Computed values

Formula; Symmetry; Case; Theory; Remark; E_A − E_V for Cu [eV]; Distance of the deepest charge transition level from the closer band edge [eV]
PtGe2Te2I4; P-3m1; Cu on Ge's site; a hydrogen-like model (on r2SCAN+rVV10's band mass); a hydrogen-like estimate; 0.04; 0.04